Calculations on an isolated pair of neutral Co and Ni atoms (lowest electronic state found, relative to the separate atoms) with scalar-relativistic r2SCAN (remark: not checked against measurements; r2SCAN's free Co atom has a configuration that isn't the lowest in CCSD(T)) yield an interatomic potential energy U(r) at r = 0.8 Å of 196.9 eV, an interatomic potential energy U(r) at r = 0.9 Å of 117.9 eV, an interatomic potential energy U(r) at r = 1 Å of 69.54 eV, an interatomic potential energy U(r) at r = 1.1 Å of 40.29 eV, an interatomic potential energy U(r) at r = 1.2 Å of 23.32 eV and an interatomic potential energy U(r) at r = 1.3 Å of 13.29 eV.

Calculations on a single gas-phase pair of neutral Li and Cs atoms (most stable electronic state found, E = 0 for the dissociated atoms) with scalar-relativistic LDA (remark: not checked against measurements) yield an interatomic potential energy U(r) at r = 2.4 Å of 0.413 eV, an interatomic potential energy U(r) at r = 2.6 Å of -0.017 eV, an interatomic potential energy U(r) at r = 2.8 Å of -0.330 eV and an interatomic potential energy U(r) at r = 3 Å of -0.545 eV.

With scalar-relativistic r2SCAN, we obtain for a single gas-phase pair of neutral Ne and Re atoms (most stable electronic state found, E = 0 for the dissociated atoms) (remark: not checked against measurements; lacks spin-orbit coupling, which matters here) an interatomic potential energy U(r) at r = 0.9 Å of 124.8 eV, an interatomic potential energy U(r) at r = 1 Å of 80.15 eV, an interatomic potential energy U(r) at r = 1.1 Å of 51.98 eV, an interatomic potential energy U(r) at r = 1.2 Å of 33.91 eV, an interatomic potential energy U(r) at r = 1.3 Å of 21.77 eV and an interatomic potential energy U(r) at r = 1.4 Å of 14.19 eV.

With scalar-relativistic MP2, we obtain for a single gas-phase pair of neutral V and Co atoms (most stable electronic state found, E = 0 for the dissociated atoms) (remark: not checked against measurements) an interatomic potential energy U(r) at r = 0.7 Å of 286.9 eV, an interatomic potential energy U(r) at r = 0.8 Å of 160.5 eV, an interatomic potential energy U(r) at r = 0.9 Å of 91.18 eV, an interatomic potential energy U(r) at r = 1 Å of 49.94 eV and an interatomic potential energy U(r) at r = 1.2 Å of 9.339 eV.

Calculations on a single gas-phase pair of neutral Kr and Bi atoms (most stable electronic state found, E = 0 for the dissociated atoms) with scalar-relativistic Hartree-Fock (remark: not checked against measurements; lacks spin-orbit coupling, which matters here) yield an interatomic potential energy U(r) at r = 1.1 Å of 189.3 eV, an interatomic potential energy U(r) at r = 1.2 Å of 129.2 eV, an interatomic potential energy U(r) at r = 1.3 Å of 89.97 eV, an interatomic potential energy U(r) at r = 1.4 Å of 63.45 eV, an interatomic potential energy U(r) at r = 1.5 Å of 45.12 eV and an interatomic potential energy U(r) at r = 1.6 Å of 32.30 eV.

Calculations on a single gas-phase pair of neutral Li and Xe atoms (most stable electronic state found, E = 0 for the dissociated atoms) with scalar-relativistic LDA (remark: not checked against measurements) yield an interatomic potential energy U(r) at r = 0.1 Å of 10752.8 eV, an interatomic potential energy U(r) at r = 0.125 Å of 7441.1 eV, an interatomic potential energy U(r) at r = 0.15 Å of 5444.8 eV, an interatomic potential energy U(r) at r = 0.2 Å of 3230.4 eV, an interatomic potential energy U(r) at r = 0.25 Å of 2050.9 eV and an interatomic potential energy U(r) at r = 0.3 Å of 1362.6 eV.

With scalar-relativistic ωB97M-V, we obtain for a single gas-phase pair of neutral Ag and In atoms (most stable electronic state found, E = 0 for the dissociated atoms) (remark: not checked against measurements) an interatomic potential energy U(r) at r = 1.4 Å of 47.47 eV, an interatomic potential energy U(r) at r = 1.5 Å of 30.49 eV, an interatomic potential energy U(r) at r = 1.6 Å of 19.36 eV, an interatomic potential energy U(r) at r = 1.8 Å of 7.127 eV, an interatomic potential energy U(r) at r = 2 Å of 1.829 eV and an interatomic potential energy U(r) at r = 2.2 Å of -0.463 eV.

With scalar-relativistic Hartree-Fock, we obtain for a single gas-phase pair of neutral F and K atoms (most stable electronic state found, E = 0 for the dissociated atoms) (remark: not checked against measurements) an interatomic potential energy U(r) at r = 0.125 Å of 8782.9 eV, an interatomic potential energy U(r) at r = 0.15 Å of 6468.9 eV, an interatomic potential energy U(r) at r = 0.2 Å of 3797.0 eV, an interatomic potential energy U(r) at r = 0.25 Å of 2383.5 eV, an interatomic potential energy U(r) at r = 0.3 Å of 1585.9 eV and an interatomic potential energy U(r) at r = 0.35 Å of 1113.3 eV.

Calculations on a single gas-phase pair of neutral S and Cd atoms (most stable electronic state found, E = 0 for the dissociated atoms) with scalar-relativistic CCSD(T) (remark: not checked against measurements) yield an interatomic potential energy U(r) at r = 1.2 Å of 46.24 eV, an interatomic potential energy U(r) at r = 1.3 Å of 30.13 eV, an interatomic potential energy U(r) at r = 1.4 Å of 19.38 eV, an interatomic potential energy U(r) at r = 1.5 Å of 12.12 eV, an interatomic potential energy U(r) at r = 1.6 Å of 7.214 eV and an interatomic potential energy U(r) at r = 1.8 Å of 1.804 eV.

With scalar-relativistic Hartree-Fock, we obtain for an isolated pair of neutral Rh and Hg atoms (lowest electronic state found, relative to the separate atoms) (remark: not checked against measurements) an interatomic potential energy U(r) at r = 1.5 Å of 38.17 eV, an interatomic potential energy U(r) at r = 1.6 Å of 26.07 eV, an interatomic potential energy U(r) at r = 1.8 Å of 12.12 eV, an interatomic potential energy U(r) at r = 2 Å of 5.307 eV, an interatomic potential energy U(r) at r = 2.2 Å of 2.237 eV and an interatomic potential energy U(r) at r = 2.4 Å of 0.894 eV.

With scalar-relativistic r2SCAN, we obtain for a single gas-phase pair of neutral S and Rb atoms (most stable electronic state found, E = 0 for the dissociated atoms) (remark: not checked against measurements) an interatomic potential energy U(r) at r = 1.8 Å of 3.975 eV, an interatomic potential energy U(r) at r = 2 Å of 0.544 eV, an interatomic potential energy U(r) at r = 2.2 Å of -1.278 eV and an interatomic potential energy U(r) at r = 2.4 Å of -2.181 eV.

Calculations on a single gas-phase pair of neutral As and La atoms (most stable electronic state found, E = 0 for the dissociated atoms) with scalar-relativistic PBE0 (remark: not checked against measurements) yield an interatomic potential energy U(r) at r = 2.2 Å of -2.713 eV.